Calculated properties

We ran r²SCAN on an extra F atom in amorphous Ta50N32O18 (in one cell, at the most stable site, with nearby atoms Ta 2.09, Ta 2.12, Ta 2.23, O 2.40 Å away, without zero-point energy) (remark: not checked against measurements; a learned potential made the glass) and found that its solution energy at the most stable site (per atom, from F2 gas) is -4.20 eV.
When an extra Ar atom in amorphous WN (in one cell, at the most stable site, with nearby atoms W 2.54, N 2.59, N 2.62, N 2.64, N 2.68, W 2.90, W 2.92, W 3.15, W 3.19 Å away, without zero-point energy) is calculated with RPBE on rescaled r2SCAN geometries (remark: not checked against measurements; a most stable site has a host atom moved to another place, and a lower one may have been missed; a learned potential made the glass), the solution energy at the most stable site (per atom, from Ar gas) is 5.13 eV.
We ran RPBE on rescaled r2SCAN geometries on a single Br atom inserted into amorphous MoN (in one cell, at the most stable site, with nearby atoms Mo 2.51, Mo 2.52, Mo 2.60, N 2.64, Mo 2.67, N 2.72 Å away, without zero-point energy) (remark: not checked against measurements; a most stable site has a host atom moved to another place, and a lower one may have been missed; a learned potential made the glass) and found that its solution energy at the most stable site (per atom, from Br2 gas) is 1.33 eV.
When a single O atom inserted into amorphous W₅₀Si₂₀N₃₀ (single cell, lowest-energy site, W neighbors at 2.04, 2.05, 2.07 and 2.18 Å, no ZPE) is calculated with RPBE on rescaled r2SCAN geometries (remark: not checked against measurements; a learned potential made the glass), the solution energy at the most stable site (per atom, from triplet O2 gas) is -2.90 eV.
When an extra C atom in amorphous Al60Ti40 (in one cell, at the most stable site, with nearby atoms Ti 2.00, Ti 2.03, Al 2.14, Ti 2.15, Ti 2.18, Ti 2.25 Å away, without zero-point energy) is calculated with PBEsol on rescaled r2SCAN geometries (remark: not checked against measurements; a learned potential made the glass), the solution energy at the most stable site (per atom, from diamond) is -1.01 eV.
We ran RPBE on rescaled r2SCAN geometries on a single O atom inserted into amorphous Hf₄₁Si₁₁N₄₈ (not ZPE-corrected, lowest-energy site of one cell, surrounding Hf atoms at 2.05, 2.05 and 2.18 Å) (remark: not checked against measurements; a most stable site has a host atom moved to another place, and a lower one may have been missed; a learned potential made the glass) and found that its solution energy at the most stable site (per atom, from triplet O2 gas) is -4.70 eV.
We ran RPBE on rescaled r2SCAN geometries on a single Cl atom inserted into amorphous W₂C (avg. over cells, w/o ZPE) (remark: not checked against measurements; a most stable site has a host atom moved to another place, and a lower one may have been missed; a site's energy may be too low, if the glass itself settled; a learned potential made the glass) and found that its solution energy at the most stable site (per atom, from Cl2 gas) is 1.99 eV.
We ran RPBE on rescaled r2SCAN geometries on a single C atom inserted into amorphous Ta₄N (one supercell, lowest-energy site, neighbors Ta 2.12, Ta 2.14, Ta 2.31, Ta 2.32, Ta 2.32, Ta 2.52 Å, no zero-point energy) (remark: not checked against measurements; a learned potential made the glass) and found that its solution energy at the most stable site (per atom, from diamond) is -1.51 eV.
When a single C atom inserted into amorphous Ti₄₂C₁₇N₄₁ (in one cell, at the most stable site, with nearby atoms C 1.41, C 1.45, Ti 2.05, Ti 2.57 Å away, without zero-point energy) is calculated with r²SCAN (remark: not checked against measurements; the glass itself settled at a site, which makes this unsure; a most stable site has a host atom moved to another place, and a lower one may have been missed; a learned potential made the glass), the solution energy at the most stable site (per atom, from diamond) is 0.08 eV.